Calculated properties

- TiN(001)/HfO₂(010)/TiN(001) heterostructure with HfO₂ in the monoclinic phase, H on O's site (1.8 Å into the monoclinic HfO2(010) from the electrode's outer plane; nearest its centre are H at 0.0 Å, Ti at 1.9 Å and Hf at 1.9 Å) in a stack: PBEsol on r2SCAN geometries (remark: atoms' shifts narrowly missed their lab check; one small model of the interface; the stack has a lower, rebuilt form) initial-state Ti 2p binding energy shift due to the defect, for a single atom 3.2 Å from the defect centre -0.07 eV, initial-state Ti 2p binding energy shift due to the defect, for a single atom 3.4 Å from the defect centre -0.14 eV, initial-state O 1s binding energy shift due to the defect, for a single atom 3.4 Å from the defect centre 0.09 eV